Computed values

1. ordered GeSe0.25Te0.75 [Pmc2_1]: rev-vdW-DF2 mean atomic volume 26.5 Å^3/atom
2. Cd2LaInSi [I4mm]: PET-MAD-S 1.6 (machine-learned potential) formation enthalpy -0.38 eV atom⁻¹